Formula; Space group; Method; Remark; Net moment [μB per atom]
LaNbSn2; Pmma; r2SCAN; -; 0.0
Si3N4; Pmn21; r2SCAN; -; 0.0
Ru2IrO6; P42/mnm; r2SCAN; -; 0.0
Ca7B2; P63/m; r2SCAN; -; 0.0
YO2; I4/mmm; r2SCAN; -; 0.0
Nb5Fe4Pd; C2/m; r2SCAN; -; 0.0
TiMnSb; P4/nmm; r2SCAN; -; 0.0
La2PdSiO6; C2/c; r2SCAN; -; 0.0
MoGa2Si; Cmcm; r2SCAN; -; 0.0
Y3NiBS7; P63; r2SCAN; -; 0.0
YCu4Sn; F-43m; r2SCAN; -; 0.0
Nb2Rh2B3; P-3; r2SCAN; -; 0.0
ScPtGe2As5; P1; r2SCAN+rVV10; -; 0.0
Cu2MnV3S8; R3m; r2SCAN+rVV10; -; 0.6
Sr2Fe2Rh3B4; Fmmm; r2SCAN; -; 0.2
LiCu2VO4; I-42m; r2SCAN+U+rVV10; -; 0.0
Cu4AuPO4; P4/nmm; r2SCAN+rVV10; -; 0.0
YTi15O24; Cm; r2SCAN+U; the magnetic order is undecided; 0.0
Ba3YN3; P-3; r2SCAN; the magnetic order is undecided; 0.0
SrRu2Si; I4/mmm; r2SCAN; -; 0.3
Ag3VO4; P21/m; HSE06; -; 0.0
Ti2GeO3; Cmc21; r2SCAN+U; -; 0.0
Ba2Sb2Te5; I4/mmm; r2SCAN; -; 0.0
cubic Na2WO4; -; r2SCANh; -; 0.0